Calculated properties

Compound; Symmetry; System; Theory; Remark; Result
one Cu atom on a free-standing octahedral (1T) HfS2 monolayer missing one S atom from its upper face; -; at the site where it settles coming from above, 47 atoms per repeat unit of the sheet; HSE06+rVV10 on r2SCAN+rVV10 geometries; the spin state depends on the k-mesh; "HOMO level, with the atom-side vacuum level as zero -5.06 eV; ε_LUMO relative to E_vac on the atom's side -4.75 eV"
surface reaction Mo(CH2CHCH2)4(ads) + O(ads) → Mo(CH2CHCH2)3(CH2CHCH)(ads) + OH(ads) on Mo(110); -; -; rev-vdW-DF2; this method puts whole depositions too far uphill; energy of reaction with all species adsorbed separately -3.30 eV
free-standing 2H-WS2 monolayer with In at the W site; -; -; r2SCAN+rVV10; not checked against measurements; formation energy when neutral (from solid In and bcc W) 5.04 eV
Si nitride Si-N scission by H3PO4 (Si(NH2)3-NHSiH3 cluster, aqueous phase); -; associative attack at 1 molar etchant, with 3 more water molecules included explicitly; DLPNO-CCSD(T)/CBS//B3LYP-D4 plus ωB97M-V/SMD solvation; "this method missed its lab check; probably overstates the barrier, as another protonated group would leave first; ωB97M-V's Si-N barriers are far below those from measured etch rates"; "overall free-energy barrier ΔG‡ (25 °C, largest climb from the reactants or any earlier minimum) 63.1 kJ/mol; log10(k_Eyring/s⁻¹) per bond at 25 °C with 1 mol/L etchant 1.7"
Mg/Zr co-doped rocksalt GaN with 16.7% Mg and 16.7% Zr on the cation sites; -; cell and ions relaxed to zero stress, single Ga32Mg8Zr8N48 SQS cell; r2SCAN+rVV10; not checked against measurements; cell parameter a 4.313 Å
NbAl3; I4/mmm; Nb antisite on the Al site, Al 4d site, D0_22 structure; LAK + defect scattering theory; "not checked against measurements; only the initial slope, as a whole at.% may add far less; may not be converged with the cell's size"; direction-averaged residual resistivity per atomic percent in the dilute limit 105 μΩ cm per at.%
SiOCH model surface of methylated a-SiO2 (2.8 Si-CH3/nm², 1.4 OH/nm²); -; "reaction O-H* + Ru(dmbd)(CO)3 → O-Ru(CO)3(dmbd·H)* (Ru(dmbd)(CO)3 = tricarbonyl(2,3-dimethylbutadiene)ruthenium) at a full inhibitor layer of (dimethylamino)trimethylsilane (bound by SiMe3(NMe2) + H* → SiC3H9* + C2H7N; 0.7 per nm²), surface cell area 1.45 nm²"; HSE06-D3(BJ)//r2SCAN+rVV10; "not checked against measurements; one patch of a glass that a learned potential made; the slab may have a lower form"; reaction energy to the adsorbed products, relative to the separated reactants 0.25 eV
amorphous In-Ga-Zn oxide (In:Ga:Zn = 3:1:2); -; In atom (bonded to 6 O at 2.10 to 2.31 Å), defect-free, quenched sample 5; HSE06 on r2SCAN geometries; "such values missed their lab check, which had only other elements; a learned potential made the glass"; C_Q (e²qQ/h) of ¹¹⁵In 221 MHz
ZnGaInO4; P2/m; Zn antisite on the Ga site next to an interstitial H atom, Ga and Zn ordered in rows, charge +1, spin 1/2, about C1 symmetry, nucleus: Zn with 4 O at 1.93 to 1.99 Å, 2.48 Å from the atom with the most spin; PBEsol on HSE06 geometries; -; "quadrupole coupling constant of ⁶⁷Zn -6.36 MHz; spin density integrated over the atom's Voronoi cell 0.032 electrons"
Ru; P63/mmc; free-standing 1.07 nm thick (0001) film, 5 atomic layers thick, top surface covered by an ordered nitrogen overlayer at 7.9 atoms nm⁻², T = 300 K, current ∥ [1-100]; PBEsol on rescaled r2SCAN geometries; not checked against measurements; "conductance per unit width in the ballistic limit (Fermi energy shifted by -0.2 eV) 17.4 G₀/nm; conductance per unit width in the ballistic limit (Fermi energy shifted by -0.1 eV) 18.1 G₀/nm; conductance per unit width in the ballistic limit (Fermi energy shifted by +0.1 eV) 18.7 G₀/nm; conductance per unit width in the ballistic limit (Fermi energy shifted by +0.2 eV) 19.0 G₀/nm"
silicon–gallium neutral-atom pair in isolation; -; spin treatment: unrestricted, state: lowest found; scalar-relativistic r2SCAN; -; "N↑ − N↓ at 1.1 Å separation 1; N↑ − N↓ at 1.2 Å separation 1; N↑ − N↓ at 1.3 Å separation 1; N↑ − N↓ at 1.4 Å separation 1; N↑ − N↓ at 1.5 Å separation 1; N↑ − N↓ at 1.6 Å separation 1"
the reaction Al(Me-amd)I2* → Al(Me-amd)I* + I* on Al/Ni-terminated NiAl(110); -; Me-amd: N,N'-dimethylacetamidinate; harmonic transition-state theory on RPBE//rev-vdW-DF2; an earlier saddle may be higher; "log10 of the reverse rate constant in s⁻¹ at 300 °C, per site at unit coverages 6.7; log10 of the reactive sticking coefficient at 300 °C -10.2"
gas-phase dissociative electron attachment e⁻ + SiF4(PMe3) → SiF3(PMe3) + F⁻; -; -; B2GP-PLYP-D3(BJ)//ωB97X-D3(BJ); not checked against measurements; thermochemical threshold Eth(0 K) 3.17 eV
HfO2 with the monoclinic P21/c structure and dual cation substitution by Lu (6.25%) and Ta (6.25%); -; cell and ions relaxed to zero stress, single Hf28Lu2Ta2O64 SQS cell; r2SCAN+rVV10; -; "mean Lu charge state from Bader partitioning, positive for electron loss 2.21 e; mean Hf charge state from Bader partitioning, positive for electron loss 2.72 e; mean Ta charge state from Bader partitioning, positive for electron loss 3.04 e; mean O charge state from Bader partitioning, positive for electron loss -1.36 e"
first transition state in the aqueous cleavage of the B-O bond of [B(OH)F2-OSiH3]⁻ (a cluster model of borosilicate glass) by water (helped by H3PO4); -; "3 further explicit waters, etchant at 1 mol/L, dissociative path; at this point: B-O breaks and H transfer"; B3LYP-D4/C-PCM; -; "B-O bond distance (bond to the leaving group) 2.063 Å; magnitude of the imaginary vibrational frequency 121 cm^-1"
S substituting for Si at the coincidence interface of tetragonal MoSi2(110) with β-Si3N4(0001); -; most open Si site, solute density 1/0.53 nm⁻², coincidence cell 3:1, twist 29.9°, ε(Si3N4) = 3.1%, 2.8%; DFT-r2SCAN; "not checked against measurements; an idealized interface, with no sites tried inside the Si3N4"; energy of the segregated solute minus that of the solute on a substitutional site in bulk MoSi2 -1.89 eV
fluorine-doped silicate glass (SiOF) with 7 at% F (Si36F8O68 supercell); -; reaction Si-F + H2 → Si-H + HF of one molecule with one Si-F bond, attack at a single representative 1.58 Å bond, on a four-coordinate Si with F at 1.58 Å and O at 1.61, 1.61 and 1.61 Å, departing F bound to 1 Si; rev-vdW-DF2 on r2SCAN+rVV10 geometries; "barely checked against measurements; the glass is a bond-switching model; probably about 0.2 eV too low, to judge by coupled cluster on molecules"; "energy of the transition state with respect to the separated reactants (free molecule and glass) 2.47 eV; activation energy Ea from the lowest-energy pre-reaction state at the bond 2.59 eV"
amorphous phase of In-Ga-Zn-O with 4:2:3 cation stoichiometry; -; Ga atom (bonded to 4 O at 1.81 to 1.91 Å), undefected host, quenched structure no. 4; r2SCAN with semicore states; "such values missed their lab check; a learned potential made the glass"; NQCC C_Q for Ga-71 19.8 MHz
4H-SiC; -; substitutional Cl on the C site next to a Si-site vacancy, 4H polytype, charge +1, spin 1, on the hexagonal site of Si and the quasi-cubic site of C, about Cs symmetry, nucleus: Si with 4 C at 1.83 to 1.91 Å, 1.83 Å from the atom with the most spin, mean of 4 alike; DFT-HSE06; -; "spin density integrated over the atom's Voronoi cell 0.010 electrons; PAW-sphere s spin population of the atom -0.003 electrons; net p-electron spin within the atom's projector augmented-wave sphere -0.005 electrons; d contribution to the site's PAW-sphere spin magnetisation 0.009 electrons"
amorphous In-Zn-O with In:Zn = 1:1; -; "O atom (bonded to 3 In and 1 Zn; 3.10 Å from the defect) at interstitial H (charge +1; as a hydroxyl; nearest metals Zn at 2.2 Å, Zn at 2.4 Å, Zn at 2.5 Å, In at 2.6 Å and In at 2.7 Å)"; HSE06 on r2SCAN geometries; "such values missed their lab check; a learned potential made the glass; includes a lasting rearrangement of the glass"; oxygen-17 quadrupolar coupling C_Q 3.23 MHz
amorphous phase of In-Ga-Zn-O with 2:1:2 cation stoichiometry; -; "O atom (bonded to 1 In and 3 Zn; 1.67 Å from the defect) at interstitial H (charge +1; as a hydroxyl; nearest metals Zn at 2.5 Å, Zn at 2.5 Å, Zn at 2.5 Å, In at 2.6 Å and In at 2.7 Å)"; DFT-r2SCAN; "not checked against measurements; a learned potential made the glass; the structure isn't a minimum in HSE06; without the cell's charged background, about 0.2 eV higher per unit of positive charge; with the core hole its sign may differ"; "O 1s binding energy shift without final-state effects, relative to the O average in the defect-free film 0.42 eV; ΔEB(O 1s, initial state) with respect to the same site in the defect-free cell -0.01 eV"
SiHI2 adspecies on the Si termination of TaSi2(10-12); -; -; rev-vdW-DF2; some starts fell apart, so it may be short-lived; "q_ads (Bader) -0.39 e; ΔΦ_ads at an area of 1.53 nm² per adsorbate 0.01 eV; highest unscaled harmonic adsorbate frequency ω_max 2074 cm^-1"
gaseous GeH(NH2)3⁺; -; doublet, cation of: triaminogermane; ωB97X-D3(BJ); -; "minimum Hirshfeld spin population on a single amido ligand 0.00; highest Hirshfeld fragment spin population among the amido ligands 0.48"
Ag; Fm-3m; free-standing 1.03 nm diameter [110] nanowire, 14 atoms per period; DFT-r2SCAN; -; Fermi-level DOS per atom 0.246 states/(eV atom)